We ran DFT (PBE) on the (10-10) surface of hcp Tc in P63/mmc (9.4 Å film) (remark: doubtful: it includes the strain energy of another functional's geometry) and found that its surface energy is 2.51 J/m^2.
We ran DFT (PBE) on TaBaSbO₆(112̄0) in No. 149 (8.1 Å thick film) (remark: doubtful: it includes the strain energy of another functional's geometry) and found that its surface energy is 0.92 J/m^2.
When TiCu₂MgO₄(010) in No. 12 (4.6 Å thick film) is calculated with MACE-MPA-0 (machine-learned potential), the surface energy is 1.07 J/m^2.
We ran SevenNet-l3i5 (machine-learned potential) on the (100) surface of CaCdF4 in C2/m (12.5 Å film) and found that its surface energy is 0.37 J/m^2.